Calculated properties

Compound, Space group, Case, Method, Remark, Result
cubic VW, "Fd-3m, No. 227", -, HSE03, doubtful, mean Fermi velocity 5.564 10⁵ m/s
hcp cobalt, -, -, LDA (VWN), doubtful, mean Fermi velocity 3.395 10⁵ m/s
α-tantalum hemicarbide, "P-3m1, No. 164", -, OFR2, doubtful, mean Fermi velocity 4.240 10⁵ m/s
hcp cadmium, "P63/mmc, No. 194", -, HSE06, doubtful, mean Fermi velocity 13.41 10⁵ m/s
L10 NiFe, P4/mmm, +1.5% uniaxial strain along [100], WC, doubtful, mean Fermi velocity 4.360 10⁵ m/s
tetragonal CdAgCa2, "P4/mmm, No. 123", -, HSEsol, doubtful, mean Fermi velocity 6.836 10⁵ m/s
Ca2AgZn, P4/mmm, -, optB88-vdW, doubtful, mean Fermi velocity 4.849 10⁵ m/s
CaCuB, P-6m2, -, HSE06, doubtful, mean Fermi velocity 6.275 10⁵ m/s
hexagonal Ga2Zr, "P6/mmm, No. 191", -, WC+SOC, doubtful, mean Fermi velocity 4.746 10⁵ m/s
hexagonal NiBa, "P63/mmc, No. 194", -, revTPSS, doubtful, mean Fermi velocity 2.313 10⁵ m/s
cubic RhNbTaTi, "F-43m, No. 216", -, r2SCAN, doubtful, mean Fermi velocity 3.039 10⁵ m/s
beta-ZrSi, Cmcm, -, HISS, doubtful, mean Fermi velocity 5.865 10⁵ m/s
hexagonal BaGeSb, "P-6m2, No. 187", in the unit cell of BaGeAs, HSE06, doubtful, mean Fermi velocity 7.229 10⁵ m/s
CuSn2, R-3m, on the lattice of AuSn2, WC, doubtful, mean Fermi velocity 9.023 10⁵ m/s
tetragonal In2SbSe, "P4/mmm, No. 123", -, r2SCAN, doubtful, mean Fermi velocity 9.955 10⁵ m/s
AgYSn2, P4/mmm, -, r2SCAN, doubtful, mean Fermi velocity 6.614 10⁵ m/s
Y2RhNi, P4/mmm, -, PBEsol, -, mean Fermi velocity 4.876 10⁵ m/s; shear modulus (Hill average) 38.03 GPa; Young's modulus (Hill average) 101.8 GPa; elastic constant C11 155.2 GPa; elastic constant C12 80.61 GPa; elastic constant C13 78.12 GPa
tetragonal ZnSr2Ba, "P4mm, No. 99", -, WC, doubtful, mean Fermi velocity 2.848 10⁵ m/s
MgZr2Zn, P4/mmm, -, r2SCAN, doubtful, mean Fermi velocity 3.535 10⁵ m/s
La2PtSe, R-3m, -, r2SCAN+SOC, doubtful, mean Fermi velocity 2.361 10⁵ m/s
In2Al, P4/mmm, -, WC, doubtful, mean Fermi velocity 9.893 10⁵ m/s
tetragonal InMg2, "I4/mmm, No. 139", -, PBEsol, -, mean Fermi velocity 11.39 10⁵ m/s; shear modulus (Hill average) 15.43 GPa; Young's modulus (Hill average) 41.24 GPa; elastic constant C11 57.14 GPa; elastic constant C12 32.34 GPa; elastic constant C13 33.64 GPa
tetragonal Zn2AgRu, "P4/mmm, No. 123", in the unit cell of RuCuZn2, PBEsol, doubtful, mean Fermi velocity 5.457 10⁵ m/s
tetragonal Pt3Ru, "P4/mmm, No. 123", -, HSE06, doubtful, mean Fermi velocity 6.124 10⁵ m/s